Pt2Pd2Fe3Co3 [Pmm2, #25], (1,1) superlattice; GGA-PBEsol; mean interatomic distance between iron and its 11 nearest neighbouring atoms 2.558 Å